CuYS2 (space group Pnma, #62) was studied in r²SCAN (remark: without LO-TO splitting), where its maximum zone-center phonon frequency (no LO-TO splitting) equals 372 cm^-1.

Within HSE06+D3(BJ), VNO2F6 (space group Cmmm, #65) (at 3 GPa) (remark: without LO-TO splitting) is found to have a maximum zone-center phonon frequency (no LO-TO splitting) of 2536 cm^-1.

Within r²SCAN, ScSbF6 (space group C2/m) (remark: without LO-TO splitting) is found to have a maximum zone-center phonon frequency (no LO-TO splitting) of 580 cm^-1.

Within HISS, FrAgF5 (space group C2/m, #12) (remark: without LO-TO splitting) is found to have a maximum zone-center phonon frequency (no LO-TO splitting) of 642 cm^-1.

Within PET-OMat-S (machine-learned potential), SrAgBi (space group P63mc) (remark: without LO-TO splitting) is found to have a maximum zone-center phonon frequency (no LO-TO splitting) of 124 cm^-1.

Within r²SCAN, AuIn (space group Pm-3m) (remark: without LO-TO splitting) is found to have a maximum zone-center phonon frequency (no LO-TO splitting) of 74 cm^-1.

Within r²SCAN, TaNi6Sn (space group P4/mmm, #123) (remark: without LO-TO splitting) is found to have a maximum zone-center phonon frequency (no LO-TO splitting) of 261 cm^-1.

IBr (space group P21/c, #14) (at 1 GPa) was studied in r2SCAN+D3(BJ) (remark: doubtful: it relaxed to a cell whose proportions differ from the given one's by over 8%; without LO-TO splitting), where its maximum zone-center phonon frequency (no LO-TO splitting) equals 226 cm^-1.